trivalent silicon center bonded to one Si and two O atoms near the interface in SiO2-covered Si0.75Ge0.25(110) strained to match Si, 1.4 Å into the amorphous SiO2 from interface 1, total charge 0, reaction: Si• + H2S → Si-SH + H | HISS (remark: one path at one site in one model; the bonds that change differ from those named; the released atom ends up bonded, not free; an end point may not be fully relaxed; more than one step, with one saddle converged; not checked against measurements) | energy of the transition state relative to the neutral dangling bond alone and H2S in the gas: 1.01 eV